DFT results

## dissociation of adsorbed RhCl2 into adsorbed RhCl and Cl on Rh(211)
rev-vdW-DF2 results
breaking Rh-Cl bond distance at the TS: 3.14 Å
imaginary frequency of the transition state (magnitude, rigid slab): 59 cm-1
net Bader charge on the adsorbate in the activated complex: -0.65 e
change in forward activation energy on including zero-point energy: -0.01 eV

## surface step RhCl(PF3)2* + AlCl2* → Rh(PF3)2* + AlCl3* on the Al/Rh-terminated (110) face of RhAl
rev-vdW-DF2 results
breaking Rh-Cl bond distance at the TS: 2.58 Å
chlorine-aluminum distance in the activated complex (bond being formed): 3.15 Å
imaginary frequency of the transition state (magnitude, rigid slab): 8 cm-1
net Bader charge on the adsorbate in the activated complex: -0.88 e
change in forward activation energy on including zero-point energy: 0.00 eV